Crystal, Symmetry, Case, Method, Remark, Result
trigonal In3Al3N5P, "P3m1, #156", +1.6% equibiaxial strain in (0001), DFT (LDA), -, mean density of states in a window of roughly ±0.4 eV centred on EF 0.093 states/eV per atom
orthorhombic CdBeSSe, "Pmm2, #25", -, DFT (r2SCAN), -, ΔEf -0.85 eV atom⁻¹
orthorhombic InGa2Sb3, "C222_1, #20", -, DFT-PBE, doubtful: it includes the strain energy of another functional's geometry, ΔEf -0.14 eV atom⁻¹
rhombohedral CaFe2HfO6, "R32, #155", -, PET-OMat-S (machine-learned potential), -, lowest zone-centre optic mode frequency (negative when imaginary) -211.7 cm^-1